Computed values

Sr2CuO2I2 (I4/mmm, No. 139), nanosheet, 1-layer-thick film by PBE+D3(BJ) -> cleavage energy 0.3 J m-2
minrecordite CaZnC2O6, Al on the C site, 1-in-8 replacement by DFT (PBEsol) -> substitutional energy 0.1 eV
(10-11) Ge surface (P63/mmc, No. 194), film thickness 9.3 Å by vdW-DF2 -> vacuum work function 4.4 eV [experiment: Ge (Fd-3m): work function 4.8 eV (in vacuum)]
(10-10) RbC8 surface (P6/mmm, No. 191), film thickness 8.5 Å by DFT-LDA -> vacuum work function 3.3 eV
ordered Ta0.5Nb0.5N (Imm2, No. 44) by PET-OMat-S (machine-learned potential) -> G_Hill 220.6 GPa, E_VRH 542.1 GPa
ordered Hf0.8Zr0.2N (Immm, No. 71) by DFT (PBE) -> formation enthalpy -1.8 eV/atom
Hf3SSe5 (Cm, No. 8), nanosheet, 1-layer-thick film by PBE+D3(BJ) -> cleavage energy 0.4 J m-2
Hf3C2N, (001) film, about 14 Å thick by DFT (PBEsol) -> unit-cell parameter a 3.230 Å, average distance from each atom to its closest neighbor 2.217 Å, geometric thickness (center to center of the outermost atoms) 11.35 Å